First-principles data

MoTiN2 (10-10) in P-3m1, 7.4 Å slab
functional: DFT (LDA)
electronic DOS in a window of about ±0.2 eV centered on the Fermi energy: 0.571 states/eV per atom

TiCdPAs in R3m
functional: DFT-PBEsol
remark: doubtful
static relative permittivity: 21